Relaxed structures from a DFT study of BH3 adsorbed on Ru(0001) precovered with 1.3 hfac per nm²

They can include metastable forms and reference structures, such as a clean host or a free molecule. Learned potentials proposed many of the starting structures, and made any amorphous part.

A slab (BC10F12H5O4Ru100), relaxed in rev-vdW-DF2 with the first 50 atoms held:
132
Lattice="13.5531 0 0 -6.7765 11.7373 0 0 0 25" pbc="T T F"
Ru 0 1.565 6
Ru 2.711 1.565 6
Ru 5.421 1.565 6
Ru 8.132 1.565 6
Ru 10.842 1.565 6
Ru -1.355 3.912 6
Ru 1.355 3.912 6
Ru 4.066 3.912 6
Ru 6.777 3.912 6
Ru 9.487 3.912 6
Ru -2.711 6.26 6
Ru 0 6.26 6
Ru 2.711 6.26 6
Ru 5.421 6.26 6
Ru 8.132 6.26 6
Ru -4.066 8.607 6
Ru -1.355 8.607 6
Ru 1.355 8.607 6
Ru 4.066 8.607 6
Ru 6.776 8.607 6
Ru -5.421 10.955 6
Ru -2.711 10.955 6
Ru 0 10.955 6
Ru 2.711 10.955 6
Ru 5.421 10.955 6
Ru 1.355 0.782 8.138
Ru 4.066 0.782 8.138
Ru 6.777 0.782 8.138
Ru 9.487 0.782 8.138
Ru 12.198 0.782 8.138
Ru 0 3.13 8.138
Ru 2.711 3.13 8.138
Ru 5.421 3.13 8.138
Ru 8.132 3.13 8.138
Ru 10.843 3.13 8.138
Ru -1.355 5.477 8.138
Ru 1.355 5.477 8.138
Ru 4.066 5.477 8.138
Ru 6.777 5.477 8.138
Ru 9.487 5.477 8.138
Ru -2.711 7.825 8.138
Ru 0 7.825 8.138
Ru 2.711 7.825 8.138
Ru 5.421 7.825 8.138
Ru 8.132 7.825 8.138
Ru -4.066 10.172 8.138
Ru -1.355 10.172 8.138
Ru 1.355 10.172 8.138
Ru 4.066 10.172 8.138
Ru 6.777 10.172 8.138
Ru 1.361 8.6 10.238
Ru -5.429 10.953 10.246
Ru 0.002 1.57 10.269
Ru 2.707 1.562 10.266
Ru 5.413 1.574 10.287
Ru 8.142 1.567 10.272
Ru 10.853 1.571 10.288
Ru -1.361 3.91 10.292
Ru 1.359 3.914 10.281
Ru 4.06 3.909 10.286
Ru 6.794 3.919 10.265
Ru 9.487 3.914 10.273
Ru -2.706 6.252 10.279
Ru 0.012 6.261 10.29
Ru 2.701 6.264 10.291
Ru 5.419 6.258 10.266
Ru 8.139 6.271 10.254
Ru -4.056 8.608 10.269
Ru -1.349 8.611 10.291
Ru 4.065 8.604 10.279
Ru 6.772 8.603 10.267
Ru -0.003 10.936 10.29
Ru 2.713 10.948 10.278
Ru -2.713 10.964 10.272
Ru 5.417 10.958 10.271
Ru 9.51 0.733 12.321
Ru 6.823 0.758 12.303
Ru 12.198 0.765 12.333
Ru -0.033 3.141 12.331
Ru 5.503 3.162 12.335
Ru 1.368 5.413 12.333
Ru -1.323 5.484 12.337
Ru 4.056 5.479 12.331
Ru -2.718 7.802 12.331
Ru 5.443 7.829 12.33
Ru 8.124 7.867 12.322
Ru 4.11 10.19 12.326
Ru 6.744 10.152 12.317
Ru 1.296 0.773 12.394
Ru 4.132 0.81 12.443
Ru 2.748 3.123 12.356
Ru 10.838 3.101 12.368
Ru 6.771 5.541 12.38
Ru 9.509 5.54 12.417
Ru -0.051 7.796 12.382
Ru 2.776 7.788 12.395
Ru -4.101 10.138 12.384
Ru -1.404 10.224 12.351
Ru 1.367 10.223 12.386
Ru 8.138 3.049 12.453
B 1.356 8.599 13.79
O 3.205 1.939 14.072
O 6.728 3.322 14.089
O 9.541 3.276 14.062
O -2.174 11.247 14.092
H 0.273 7.981 14.197
H 2.437 7.975 14.205
H 1.352 9.849 14.196
C 2.067 1.185 14.335
C 6.844 4.69 14.334
C -3.411 10.653 14.339
C 9.464 4.634 14.357
C -4.614 11.474 14.433
C 8.169 5.292 14.455
F 0.777 3.095 15.037
F 4.549 4.876 15.03
H 8.187 6.243 14.991
H -5.44 10.998 14.965
F -1.79 4.796 15.067
F -2.292 8.718 15.179
C 1.181 1.84 15.395
C 5.84 5.154 15.387
C -3.29 9.601 15.435
C 10.466 4.992 15.454
F 0.064 1.117 15.637
F 5.915 6.488 15.607
F -4.441 8.897 15.596
F -3.196 6.278 15.842
F 10.27 4.213 16.541
F 1.85 1.97 16.561
F 6.053 4.531 16.567
F -3.004 10.179 16.626

A slab (BC10F12H5O4Ru100), relaxed in rev-vdW-DF2 with the first 50 atoms held:
132
Lattice="13.5531 0 0 -6.7765 11.7373 0 0 0 25" pbc="T T F"
Ru 0 1.565 6
Ru 2.711 1.565 6
Ru 5.421 1.565 6
Ru 8.132 1.565 6
Ru 10.842 1.565 6
Ru -1.355 3.912 6
Ru 1.355 3.912 6
Ru 4.066 3.912 6
Ru 6.777 3.912 6
Ru 9.487 3.912 6
Ru -2.711 6.26 6
Ru 0 6.26 6
Ru 2.711 6.26 6
Ru 5.421 6.26 6
Ru 8.132 6.26 6
Ru -4.066 8.607 6
Ru -1.355 8.607 6
Ru 1.355 8.607 6
Ru 4.066 8.607 6
Ru 6.776 8.607 6
Ru -5.421 10.955 6
Ru -2.711 10.955 6
Ru 0 10.955 6
Ru 2.711 10.955 6
Ru 5.421 10.955 6
Ru 1.355 0.782 8.138
Ru 4.066 0.782 8.138
Ru 6.777 0.782 8.138
Ru 9.487 0.782 8.138
Ru 12.198 0.782 8.138
Ru 0 3.13 8.138
Ru 2.711 3.13 8.138
Ru 5.421 3.13 8.138
Ru 8.132 3.13 8.138
Ru 10.843 3.13 8.138
Ru -1.355 5.477 8.138
Ru 1.355 5.477 8.138
Ru 4.066 5.477 8.138
Ru 6.777 5.477 8.138
Ru 9.487 5.477 8.138
Ru -2.711 7.825 8.138
Ru 0 7.825 8.138
Ru 2.711 7.825 8.138
Ru 5.421 7.825 8.138
Ru 8.132 7.825 8.138
Ru -4.066 10.172 8.138
Ru -1.355 10.172 8.138
Ru 1.355 10.172 8.138
Ru 4.066 10.172 8.138
Ru 6.777 10.172 8.138
Ru -4.065 8.591 10.245
Ru 1.355 8.601 10.237
Ru 6.776 8.591 10.245
Ru -0.004 1.565 10.269
Ru 2.715 1.564 10.269
Ru 5.417 1.57 10.292
Ru 8.133 1.555 10.28
Ru 10.848 1.569 10.292
Ru -1.356 3.906 10.28
Ru 1.354 3.902 10.288
Ru 4.067 3.905 10.28
Ru 6.782 3.91 10.27
Ru 9.481 3.91 10.27
Ru -2.704 6.255 10.271
Ru 0.008 6.265 10.287
Ru 2.704 6.266 10.286
Ru 5.415 6.255 10.271
Ru 8.131 6.254 10.257
Ru -1.359 8.605 10.287
Ru 4.069 8.605 10.287
Ru -2.717 10.947 10.284
Ru -0.002 10.946 10.287
Ru 2.715 10.944 10.289
Ru 5.429 10.948 10.285
Ru -5.421 10.964 10.254
Ru 6.76 0.739 12.318
Ru 9.506 0.738 12.318
Ru -0.008 3.175 12.324
Ru 2.719 3.174 12.324
Ru 1.359 5.427 12.33
Ru -1.334 5.479 12.334
Ru 4.049 5.48 12.333
Ru -2.728 7.816 12.33
Ru 5.441 7.815 12.33
Ru 8.133 7.818 12.298
Ru -1.376 10.177 12.335
Ru 4.092 10.176 12.337
Ru 4.021 0.773 12.355
Ru 12.249 0.776 12.357
Ru 5.453 3.128 12.361
Ru 10.813 3.125 12.359
Ru 6.754 5.528 12.402
Ru 9.508 5.526 12.395
Ru -0.059 7.79 12.393
Ru 2.775 7.787 12.392
Ru -4.058 10.14 12.376
Ru 6.773 10.143 12.37
Ru 1.355 10.225 12.39
Ru 1.358 0.875 12.455
Ru 8.136 3.032 12.457
B 1.359 8.596 13.793
O -0.064 0.544 14.113
O 2.781 0.553 14.112
O 6.723 3.284 14.08
O 9.543 3.291 14.082
H 0.278 7.973 14.206
H 2.441 7.975 14.205
H 1.358 9.845 14.203
C 6.819 4.648 14.345
C 9.442 4.655 14.341
C 8.128 5.282 14.441
C -4.105 10.933 14.365
C 6.828 10.922 14.361
C -5.412 10.302 14.461
H 8.126 6.233 14.977
H 8.144 9.332 14.962
F -1.785 10.706 14.979
F 4.509 10.684 14.973
F -1.828 4.798 15.088
F 4.536 4.775 15.097
C 5.825 5.07 15.427
C 10.434 5.087 15.419
C 5.801 10.445 15.381
C -3.076 10.465 15.388
F -3.165 9.139 15.635
F 5.896 9.118 15.62
F -3.182 6.417 15.66
F 5.882 6.4 15.673
F 6.084 4.427 16.588
F 10.182 4.448 16.585
F -3.225 11.115 16.561
F 5.947 11.088 16.559

A slab (BC10F12H5O4Ru100), relaxed in rev-vdW-DF2 with the first 50 atoms held:
132
Lattice="13.5531 0 0 -6.7765 11.7373 0 0 0 25" pbc="T T F"
Ru 0 1.565 6
Ru 2.711 1.565 6
Ru 5.421 1.565 6
Ru 8.132 1.565 6
Ru 10.842 1.565 6
Ru -1.355 3.912 6
Ru 1.355 3.912 6
Ru 4.066 3.912 6
Ru 6.777 3.912 6
Ru 9.487 3.912 6
Ru -2.711 6.26 6
Ru 0 6.26 6
Ru 2.711 6.26 6
Ru 5.421 6.26 6
Ru 8.132 6.26 6
Ru -4.066 8.607 6
Ru -1.355 8.607 6
Ru 1.355 8.607 6
Ru 4.066 8.607 6
Ru 6.776 8.607 6
Ru -5.421 10.955 6
Ru -2.711 10.955 6
Ru 0 10.955 6
Ru 2.711 10.955 6
Ru 5.421 10.955 6
Ru 1.355 0.782 8.138
Ru 4.066 0.782 8.138
Ru 6.777 0.782 8.138
Ru 9.487 0.782 8.138
Ru 12.198 0.782 8.138
Ru 0 3.13 8.138
Ru 2.711 3.13 8.138
Ru 5.421 3.13 8.138
Ru 8.132 3.13 8.138
Ru 10.843 3.13 8.138
Ru -1.355 5.477 8.138
Ru 1.355 5.477 8.138
Ru 4.066 5.477 8.138
Ru 6.777 5.477 8.138
Ru 9.487 5.477 8.138
Ru -2.711 7.825 8.138
Ru 0 7.825 8.138
Ru 2.711 7.825 8.138
Ru 5.421 7.825 8.138
Ru 8.132 7.825 8.138
Ru -4.066 10.172 8.138
Ru -1.355 10.172 8.138
Ru 1.355 10.172 8.138
Ru 4.066 10.172 8.138
Ru 6.777 10.172 8.138
Ru -1.357 3.897 10.248
Ru 5.424 6.269 10.239
Ru 0 10.956 10.248
Ru -0.002 1.553 10.276
Ru 2.705 1.565 10.276
Ru 5.415 1.569 10.269
Ru 8.145 1.572 10.267
Ru 10.845 1.558 10.278
Ru 1.358 3.895 10.293
Ru 4.073 3.908 10.269
Ru 6.77 3.909 10.268
Ru 9.488 3.906 10.287
Ru -2.713 6.265 10.297
Ru -0.002 6.258 10.304
Ru 2.715 6.263 10.292
Ru 8.133 6.258 10.276
Ru -4.068 8.599 10.283
Ru -1.351 8.602 10.264
Ru 1.349 8.604 10.272
Ru 4.063 8.601 10.271
Ru 6.782 8.606 10.269
Ru -2.717 10.944 10.273
Ru -5.426 10.953 10.284
Ru 2.713 10.951 10.273
Ru 5.428 10.955 10.283
Ru 4.063 0.732 12.318
Ru 12.2 0.72 12.333
Ru 1.365 0.751 12.335
Ru 6.787 0.763 12.299
Ru 9.482 0.768 12.33
Ru 1.381 5.445 12.326
Ru 9.47 5.501 12.331
Ru 8.137 7.827 12.333
Ru 5.418 7.854 12.317
Ru -4.099 10.176 12.333
Ru 4.091 10.181 12.326
Ru 6.781 10.164 12.337
Ru 0.059 3.059 12.384
Ru 2.755 3.097 12.363
Ru 8.097 3.109 12.357
Ru 10.783 3.07 12.384
Ru -1.364 5.469 12.36
Ru 4.07 5.52 12.378
Ru 6.782 5.535 12.376
Ru -2.689 7.807 12.37
Ru 2.682 7.822 12.358
Ru -1.373 10.223 12.39
Ru 1.371 10.227 12.39
Ru 5.419 3.051 12.46
Ru 0.003 7.746 12.462
B -1.355 3.862 13.796
O 4.011 3.317 14.095
O 6.841 3.338 14.094
O -1.411 8.024 14.091
O 1.401 8.012 14.086
H -0.274 3.24 14.202
H 11.121 3.236 14.205
H -1.357 5.108 14.19
C 4.106 4.685 14.339
C 6.731 4.705 14.335
C -1.312 9.387 14.344
C 1.308 9.377 14.341
C 5.413 5.322 14.444
C 0 10.014 14.441
F 1.778 5.06 14.89
F 9.04 4.951 14.981
H 5.407 6.283 14.961
H 0.004 10.972 14.965
F -3.596 9.526 15.086
F 3.59 9.491 15.097
C 3.075 5.146 15.368
C 7.744 5.184 15.371
C -2.309 9.84 15.409
C 2.304 9.818 15.413
F 7.641 6.51 15.613
F -2.259 11.178 15.612
F 2.268 11.156 15.617
F 3.263 6.423 15.748
F 3.108 4.37 16.47
F 7.584 4.536 16.546
F -2.051 9.236 16.592
F 2.033 9.217 16.595

A slab (BC10F12H5O4Ru100), relaxed in rev-vdW-DF2 with the first 50 atoms held:
132
Lattice="13.5531 0 0 -6.7765 11.7373 0 0 0 25" pbc="T T F"
Ru 0 1.565 6
Ru 2.711 1.565 6
Ru 5.421 1.565 6
Ru 8.132 1.565 6
Ru 10.842 1.565 6
Ru -1.355 3.912 6
Ru 1.355 3.912 6
Ru 4.066 3.912 6
Ru 6.777 3.912 6
Ru 9.487 3.912 6
Ru -2.711 6.26 6
Ru 0 6.26 6
Ru 2.711 6.26 6
Ru 5.421 6.26 6
Ru 8.132 6.26 6
Ru -4.066 8.607 6
Ru -1.355 8.607 6
Ru 1.355 8.607 6
Ru 4.066 8.607 6
Ru 6.776 8.607 6
Ru -5.421 10.955 6
Ru -2.711 10.955 6
Ru 0 10.955 6
Ru 2.711 10.955 6
Ru 5.421 10.955 6
Ru 1.355 0.782 8.138
Ru 4.066 0.782 8.138
Ru 6.777 0.782 8.138
Ru 9.487 0.782 8.138
Ru 12.198 0.782 8.138
Ru 0 3.13 8.138
Ru 2.711 3.13 8.138
Ru 5.421 3.13 8.138
Ru 8.132 3.13 8.138
Ru 10.843 3.13 8.138
Ru -1.355 5.477 8.138
Ru 1.355 5.477 8.138
Ru 4.066 5.477 8.138
Ru 6.777 5.477 8.138
Ru 9.487 5.477 8.138
Ru -2.711 7.825 8.138
Ru 0 7.825 8.138
Ru 2.711 7.825 8.138
Ru 5.421 7.825 8.138
Ru 8.132 7.825 8.138
Ru -4.066 10.172 8.138
Ru -1.355 10.172 8.138
Ru 1.355 10.172 8.138
Ru 4.066 10.172 8.138
Ru 6.777 10.172 8.138
Ru -1.35 3.916 10.237
Ru -4.051 8.614 10.245
Ru -5.407 10.964 10.246
Ru 0.004 1.563 10.287
Ru 2.711 1.573 10.271
Ru 5.426 1.562 10.269
Ru 8.141 1.569 10.28
Ru 10.854 1.566 10.289
Ru 1.347 3.916 10.286
Ru 4.073 3.915 10.28
Ru 6.77 3.913 10.292
Ru 9.493 3.919 10.287
Ru -2.71 6.264 10.287
Ru 0 6.25 10.288
Ru 2.719 6.266 10.288
Ru 5.424 6.256 10.27
Ru 8.135 6.269 10.284
Ru -1.347 8.604 10.271
Ru 1.361 8.611 10.28
Ru 4.064 8.611 10.269
Ru 6.768 8.602 10.254
Ru 2.71 10.949 10.292
Ru -2.706 10.958 10.257
Ru -0.001 10.961 10.27
Ru 5.432 10.952 10.285
Ru 1.374 0.771 12.33
Ru 9.535 0.788 12.318
Ru 12.208 0.758 12.338
Ru 2.7 3.143 12.333
Ru 8.162 3.166 12.318
Ru 4.032 5.448 12.324
Ru 1.401 5.5 12.33
Ru 9.474 5.493 12.335
Ru -2.711 7.845 12.33
Ru 0.009 7.806 12.334
Ru 2.669 7.809 12.324
Ru -4.059 10.174 12.298
Ru 4.011 0.778 12.401
Ru 0.065 3.094 12.392
Ru 5.439 3.104 12.361
Ru 10.797 3.104 12.39
Ru -1.354 5.546 12.393
Ru 6.763 5.521 12.355
Ru 8.164 7.833 12.374
Ru -1.387 10.131 12.396
Ru 4.097 10.131 12.357
Ru 1.344 10.201 12.359
Ru 6.801 10.189 12.371
Ru 6.864 0.828 12.457
Ru 5.343 7.776 12.454
B -1.343 3.915 13.793
O 5.939 1.925 14.079
O 6.335 6.705 14.111
O 4.918 9.173 14.113
O 0.567 11.217 14.081
H -0.264 3.289 14.205
H 11.129 3.291 14.203
H -1.344 5.163 14.206
C 4.806 1.162 14.345
C -0.665 10.623 14.341
C 7.456 7.479 14.363
C 6.152 9.752 14.362
C -1.865 11.448 14.441
C 7.347 8.926 14.461
F 11.978 0.143 14.974
F 8.818 5.587 14.975
H -5.365 9.409 14.962
H -2.69 10.975 14.975
F 3.557 3.074 15.102
F 0.352 8.574 15.088
C 3.946 1.81 15.429
C 8.378 6.823 15.386
C -0.54 9.55 15.421
C 6.051 10.879 15.384
F -4.075 7.567 15.634
F -6.306 11.458 15.629
F 2.824 1.095 15.676
F -1.723 8.942 15.67
F 4.635 1.906 16.59
F 7.741 6.623 16.559
F -0.106 10.091 16.583
F 5.56 10.429 16.558
